Simulation summary

Calculations on Na4ClF3 (space group Pm-3m) with DFT-r2SCAN (remark: doubtful: it includes the strain energy of another functional's geometry) yield an energy of mixing from NaCl and NaF in the Fm-3m structure of 139.9 meV/atom.
With DFT-r2SCAN, we obtain for Na4Cl3F (space group Pm-3m) (remark: doubtful: it includes the strain energy of another functional's geometry) an energy of mixing from NaCl and NaF in the Fm-3m structure of 91.98 meV/atom.
Calculations on Na2ClF (space group P4/mmm) with DFT-r2SCAN (remark: doubtful: it includes the strain energy of another functional's geometry) yield an energy of mixing from NaCl and NaF in the Fm-3m structure of 147.9 meV/atom.